Formula  Symmetry  Case  Functional  Work function [eV]
Sr3InAlSi2  Imm2  (010) surface plane, t_film = 9.5 Å  r2SCAN  3.20
Sc2VC2  C2/c  (110) surface plane, t_film = 9.1 Å  WC  1.71
Mg5Bi  -  (10-10) film, about 8 Å thick ({11-20} on the underlying hexagonal axes), with Cd for the outermost Mg  r2SCAN  3.77
ThZn4  I4/mmm  (100) surface, 4.2 Å film  PBEsol  4.22
Zr4SnC2Sb  P-6m2  (11-20) surface, 5.1 Å film  MS0  3.47
Au4Ag3In2  -  film with its surfaces parallel to the (001) planes, ~8 Å thick, indexed on the ordered crystal's axes, outermost Ag replaced by Sn  r2SCAN  4.65
Zr2Ir  I4/mcm  (101) surface plane, t_film = 6.4 Å  PBEsol  3.91
CuNb2Se6  C2/m  two-dimensional (2D) nanosheet, 1 layer thick  optB88-vdW  5.20